Calculated properties

At the GGA-PBE level, monoclinic AlGaGeO₅ in Pc, #7 shows a bulk modulus B0 of 113 GPa.
At the PET-OMat-S (machine-learned potential) level, L12 FeNi₃ shows a bulk modulus B0 of 161 GPa.
According to GGA-PBE, monoclinic ordered Hf₀.₆Ti₀.₄N in C2/m, #12 has a bulk modulus B0 of 253 GPa.
At the GGA-PBE level, Au3Y3Se4S2 in R3 shows a bulk modulus B0 of 41 GPa.
According to MACE-MPA-0 (machine-learned potential), Hf4Ni4SiGe3 in P-43m has a bulk modulus B0 of 153 GPa.
At the GGA-PBE level, rock salt yttrium monoantimonide shows a bulk modulus B0 of 60 GPa. As measured, YSb (Fm-3m) has a bulk modulus of 66 GPa (NaCl type).
According to GFN1-xTB (tight binding), cubic ordered AgBr₀.₇₅Cl₀.₂₅ in Pm3̄m, #221 has a bulk modulus B0 of 55 GPa.
At the PET-OMat-S (machine-learned potential) level, monoclinic Ni₃P₂Cl₂ in C2/m, #12 shows a bulk modulus B0 of 85 GPa.
At the LDA level, orthorhombic Ga₂In₃P₃As₂ in Imm2, #44 shows a bulk modulus B0 of 72 GPa.
According to Stillinger-Weber (force field), rhombohedral ZnHgSeS in R3m, #160 has a bulk modulus B0 of 68 GPa.
According to GGA-PBEsol, trigonal Hf₃CN₂ in P3̄m1, #164 has a bulk modulus B0 of 277 GPa.
At the MACE-MPA-0 (machine-learned potential) level, orthorhombic AlIn₂P₂Sb in Imm2, #44 shows a bulk modulus B0 of 62 GPa.
At the SevenNet-0 (machine-learned potential) level, Hf2Zr4C3N3 in C2/m shows a bulk modulus B0 of 241 GPa.
According to PET-OMat-S (machine-learned potential), Mg3ZnO4 in Pm-3m has a bulk modulus B0 of 151 GPa.
According to PET-MAD-S 1.6 (machine-learned potential), cubic ZnIrHfCa in F4̄3m, #216 has a bulk modulus B0 of 105 GPa.
According to LDA, trigonal Al₂NP in P3m1, #156 has a bulk modulus B0 of 119 GPa.
At the LDA level, rhombohedral GeSb₂SeTe₃ in R3m, #160 shows a bulk modulus B0 of 46 GPa.
At the Stillinger-Weber (force field) level, beta-mercury(II) sulfide shows a bulk modulus B0 of 69 GPa. Experiment gives HgS (phase not stated) a bulk modulus of 68.6 GPa.
At the MACE-MPA-0 (machine-learned potential) level, monoclinic ordered AlP₀.₂₅As₀.₇₅ in Pm, #6 shows a bulk modulus B0 of 86 GPa.
According to SevenNet-0 (machine-learned potential), Ti3InO6 in R3 has a bulk modulus B0 of 109 GPa.
According to GGA-PBEsol, rhombohedral Mg₆P₃Br₂Cl in R32, #155 has a bulk modulus B0 of 48 GPa.
According to PET-MAD-S 1.6 (machine-learned potential), InGaAlP3 in Imm2 has a bulk modulus B0 of 74 GPa.
At the SevenNet-l3i5+D3(BJ) (machine-learned potential) level, CsKSBr3I3 in R3m shows a bulk modulus B0 of 13 GPa.
According to PET-OMAD-S (machine-learned potential), tetragonal GaInHgTe₄ in I4̄, #82 has a bulk modulus B0 of 29 GPa.
At the SevenNet-l3i5 (machine-learned potential) level, ScInN2 in C2/m shows a bulk modulus B0 of 179 GPa.
At the PET-MAD-S 1.6 (machine-learned potential) level, B2 RhAl in Pm-3m shows a bulk modulus B0 of 174 GPa.
According to PET-OMat-S (machine-learned potential), trigonal InBP₂ in P3m1, #156 has a bulk modulus B0 of 80 GPa.
At the r²SCAN level, cubic calcium metastannate shows a bulk modulus B0 of 173 GPa. Measurements on CaSnO3 (Pnma) find a bulk modulus of 163 GPa.
According to r²SCAN, B2AsN in P-4m2 has a bulk modulus B0 of 206 GPa.
According to MACE-MPA-0 (machine-learned potential), Be3Zn3Se3Te2S in P31m has a bulk modulus B0 of 61 GPa.
According to PET-OMat-S+D3(BJ) (machine-learned potential), monoclinic ZrHf₂S₆ in C2/m, #12 has a bulk modulus B0 of 42 GPa.
At the GGA-PBEsol level, orthorhombic In₂Al₂P₂AsSb in Pmm2, #25 shows a bulk modulus B0 of 64 GPa.